[hybrid DFT (HSE06)] AgK2Sb (space group Cmcm, No. 63), -2.25% [100] uniaxial strain, lateral dimensions fixed: calculated minimum direct energy gap = 1.939 eV, E_strained − E_unstrained = 2.300 meV/atom, uniaxial tensile stress (negative in compression) = -0.927 GPa
[GW (G0W0@PBEsol)] TlPF6 (space group R-3m, No. 166): calculated minimum direct energy gap = 9.624 eV